Calculated properties

hydroxylated monoclinic HfO2(-111) surface (2.3 terminal OH/nm², 2.3 bridging OH/nm²), N atom (bonded to 2 C and Hf; one of 2 alike) of intact adsorbed Hf(NMe2)4, adsorption density 0.76 nm⁻² | PBEsol ΔSCF on r2SCAN+rVV10 geometries (remark: not checked against measurements; at best metastable, as a reacted form is lower) | N 1s core-electron binding energy shift (ΔCEBE) relative to N coordinated by 2 C and one Hf in the free TDMAH molecule -0.33 eV